DFT results

## As$_3$BiCa$_3$Mg$_6$Sb$_2$ (P31m)
GGA-PBEsol results
remark: doubtful
mean electron mass: 0.33 electron masses

## Pd$_2$W$_3$ (I4/mmm)
HSE06 results
density of states within about 0.2 eV of the Fermi level: 0.578 states/eV per atom

## PbSn$_2$Ti$_3$Zr$_3$ (P$\bar{6}$2m)
GGA-PBEsol results
remark: without LO-TO splitting
top optical phonon: 273 cm⁻¹

## PdGa2F8 (C2/m), at 4 GPa
r²SCAN+rVV10 results
longest distance from Ga to its first shell of neighbours: 1.994 Å
change in volume: -5.817 %

## Bi$_3$PdSn$_3$ (I4mm)
HSE06 results
calculated band gap: 0.0 eV

## BaBrSbSr (R3m)
r²SCAN+rVV10+SOC results
mean electron mass: 0.41 electron masses

## Cd2Hg2Zn4SeS7 (Pm), +3% shear strain between [010] and [001]
Stillinger-Weber (force field) results
energy relative to the unstrained cell: 1.588 meV/atom
shear stress: 0.753 GPa

## Ca2ZnO3 (P-3m1)
r²SCAN results
volume: 12 Å³ per atom

## Al$_3$NiPtZnZr$_3$ (P$\bar{6}$)
r²SCAN results
density of states within about 0.2 eV of the Fermi level: 0.410 states/eV per atom
shear modulus (Hill average): 74.63 GPa
Young's modulus (Hill average): 190.5 GPa
elastic constant C11: 226.6 GPa
elastic constant C12: 88.69 GPa
elastic constant C13: 112.9 GPa

## TaNb2Mo4 (R3m)
PET-OMAD-S (machine-learned potential) results
volume: 17 Å³ per atom

## AgCoFeV (Pmmm)
WC results
remark: doubtful
density of states within about 0.2 eV of the Fermi level: 0.847 states/eV per atom
mean Fermi velocity: 1.991 10⁵ m/s
spin polarisation near the Fermi level: -85.35 %
largest spin moment on one atom: 1.758 μB

## CoPd2Ni3GeSi5 (Pmm2)
r²SCAN results
density: 7.298 g/cm³
mean distance to the nearest neighbour: 2.320 Å
lattice constant a: 3.175 Å
lattice constant b: 3.248 Å
lattice constant c: 14.58 Å
mean distance from the Pd site to its 12 nearest neighbours: 2.713 Å